DFT results

C$_{12}$H$_{10}$Cl$_{2}$HgN$_{2}$O$_{4}$ (space group P$\bar{1}$, No. 2), -4.5% (001) biaxial strain; HSE06+D3; mean electron mass 4.33 m_e
NaAlSi (space group P4/nmm, No. 129), -2% (001) biaxial strain; PET-OMat-S (machine-learned potential); energy relative to the unstrained cell 5.200 meV/atom; mean in-plane stress, positive in tension -2.082 GPa
Ru$_{2}$PtAl$_{3}$ (space group P4/mmm, No. 123); PBEsol+SOC; density of states within about 0.2 eV of the Fermi level 0.496 states/eV per atom
PuSe$_{2}$ (space group P4/nmm, No. 129), biaxially strained by +1.5% in the (001) plane, cell otherwise fixed; TASK; density of states within about 0.2 eV of the Fermi level 0.886 states/eV per atom; spin polarisation near the Fermi level 85.11 %; largest spin moment on one atom 5.169 μB
magnetite (Fe$_{3}$O$_{4}$); DFT (r2SCAN); lattice constant a 8.350 Å; density 5.284 g/cm³; mean distance to the nearest neighbour 1.925 Å; shortest distance from O to its first shell of neighbours 1.875 Å; longest distance from O to its first shell of neighbours 2.049 Å; vs experiment: a = 8.397 Å (298 K), density 5.17 g/cm³ (cubic, 298 K)
YScGe2O7 (space group C2); MS1; hole mass (harmonic mean over directions) 1.880 m_e
ZrSnSe$_{4}$, atomically thin sheet, strained -1% along both in-plane axes; DFT (PBEsol); work function 5.80 eV
Ti$_{2}$Ag$_{5}$ (space group I4/mmm, No. 139); PET-OMat-S (machine-learned potential); volume 17.6 Å³/atom
TiMnRhGe (space group F$\bar{4}$3m, No. 216); PBEsol+DMFT; largest lasting moment of a d shell in the paramagnet 0.102 μB; largest instantaneous moment of a d shell 1.814 μB
quaternary Heusler CrFeCoGe; RPA@PBEsol (remark: doubtful: it includes the strain energy of another functional's geometry); energy of formation -0.03 eV/atom
Sn3PbTe4 (space group Pm-3m); PET-OMat-S (machine-learned potential); volume 33.6 Å³/atom
Ca2ZrTiO6 (space group P4/mmm); TASK (remark: doubtful); hole mass (harmonic mean over directions) 1.485 m_e
C$_{18}$H$_{12}$P$_{4}$ (space group P$\bar{1}$, No. 2); r2SCAN+D3(BJ); mean electron mass 1.11 m_e
Pb4Zn4Se7Te (space group P3m1); DFT (PBEsol); volume 29.4 Å³/atom
Sr4Pd8Bi3Sb (space group Fmm2), +1.5% biaxial strain in the (010) plane; hybrid DFT (HSE06); calculated band gap 0.00 eV
V$_{3}$Ta$_{4}$ (space group R$\bar{3}$, No. 148); PET-OMAD-S (machine-learned potential); bulk modulus 170 GPa